Calculated properties

According to HSE06, the point defect $\mathrm{Cd_{Zn}}^{0}$ in ordered Cd$_{0.5}$Zn$_{0.5}$O (P$\bar{4}$m2) (32-site supercell, all Δμ = 0 relative to the elemental phases) (remark: doubtful: it includes the strain energy of another functional's geometry) has a defect formation energy of 1.20 eV.
At the PBEsol level, a neutral P vacancy (site 4 of 6) in GaAl4BP6 (P1) (24-atom cell, from the pure elements) shows a defect formation energy of 3.14 eV.